Computed values

We ran r²SCAN on In2AlP2As (I-4m2) (+1.6% biaxial strain in the (001) plane) and found that its lattice constant a is 4.179 Å, its unit-cell parameter c is 17.17 Å, its mass density is 4.358 g/cm3, its avg. NN distance rNN is 2.503 Å, its minimum first-shell coordination distance d_min of In is 2.567 Å and its longest In bond length in the first coordination shell is 2.616 Å.
We ran rSCAN on HfRuRhIn (F-43m) (remark: doubtful: it includes the strain energy of another functional's geometry) and found that its E_f is -0.8 eV atom⁻¹.
When CSi5 (Imm2, No. 44) is calculated with r²SCAN, the mean density of states in a window of roughly ±0.2 eV centred on EF is 0.044 states/eV per atom.
When Pt2RhSc (P4/mmm, No. 123) is calculated with GGA-PBEsol, the electrical resistivity at 300 K is 12 μΩ·cm.
We ran r²SCAN on HfGeO4 (Cmmm) (remark: without LO-TO splitting) and found that its highest Γ-point phonon frequency is 826 cm⁻¹.
We ran rMGGAC on ordered Na0.5Li1.5Se (P-4m2, No. 115) and found that its directionally averaged hole effective mass (harmonic mean) is 0.825 mₑ.
When Fe2Pr (Fd-3m, No. 227) is calculated with mTASK (remark: doubtful: the run may have ended in a false, metastable or unconverged electronic or spin state), the mean density of states in a window of roughly ±0.2 eV centred on EF is 1.973 states/eV per atom, the spin polarisation in the vicinity of the Fermi level is 47.91 % and the maximum local spin moment is 2.439 μB.
When Pd3Se2 (R32, No. 155) is calculated with LDA, the mean density of states in a window of roughly ±0.2 eV centred on EF is 0.378 states/eV per atom.
When SiTa (I41md, No. 109) (in the TaAs lattice) is calculated with PET-OMat-S (machine-learned potential), the lowest Γ-point phonon frequency excluding acoustic modes (imaginary reported as negative) is 98.88 cm⁻¹.
When HgPbSTe (Cm, No. 8) is calculated with PET-MAD-S 1.6 (machine-learned potential), the volume is 30 Å³ per atom.
We ran GGA-PBEsol on In6NbSbTe4 (C2/m) and found that its E_f is 0.0 eV atom⁻¹.
When Li3SH (Pm-3m) is calculated with r²SCAN, the E_f is -1.1 eV atom⁻¹.
When HfPt2S10Ta2 (C2/m, No. 12) ((100)-plane biaxial strain: +1.5%) is calculated with r2SCAN+D3(BJ), the lowest Γ-point phonon frequency excluding acoustic modes (imaginary reported as negative) is 42.69 cm⁻¹.
We ran HSE on Hf2ZrVN4 (Pmmm) and found that its maximum local spin moment is 2.248 μB.
When Ta2Zr5 (I4/mmm, No. 139) is calculated with r²SCAN, the mean density of states in a window of roughly ±0.2 eV centred on EF is 1.380 states/eV per atom.
We ran BEEF-vdW on Al2AsB2P3 (P3m1, No. 156) ([0001], [11-20] shear strain component = +1.5%) and found that its E_strain is 0.530 meV/atom and its shearing stress is 0.684 GPa.
When Al3Ta2 (C2/m, No. 12) (in the V2Al3 lattice) is calculated with r²SCAN, the avg. NN distance rNN is 2.613 Å and the average distance from the Ta site to its 9 nearest neighbors is 2.689 Å.
When CaPd2Sb (R-3m, No. 166) (in the SrPd2Sb lattice) is calculated with revTPSS, the calculated band-gap energy is 0.0 eV.
When MnNi4Pt (Cmmm, No. 65) (-1.5% [100] uniaxial strain) is calculated with GGA-PBEsol, the mean density of states in a window of roughly ±0.2 eV centred on EF is 1.032 states/eV per atom, the spin polarisation in the vicinity of the Fermi level is -31.72 %, the maximum local spin moment is 3.251 μB, the E_strain is 1.504 meV/atom and the uniaxial stress (+ tensile, − compressive) is -2.708 GPa.
When AgTi2 (I4/mmm, No. 139) (+2% [100] uniaxial strain) is calculated with MACE-MPA-0 (machine-learned potential), the volume is 17 Å³ per atom.
We ran r²SCAN on Cu2GaInSe4 (I-4, No. 82) and found that its shear sound speed (polycrystalline) is 2.194 km/s and its θD^el is 256.3 K.
We ran GGA-PBEsol on AgAlSeSiTe3 (P1, No. 1) (remark: doubtful) and found that its directionally averaged hole effective mass (harmonic mean) is 0.325 mₑ.
When L12-ordered NiPt3 ([110], [001] shear strain component = +4.5%) is calculated with HSE (remark: without LO-TO splitting), the highest Γ-point phonon frequency is 220 cm⁻¹.
When CdCl6Cs2Ge (Fm-3m, No. 225) is calculated with HSE12, the volume is 30 Å³ per atom.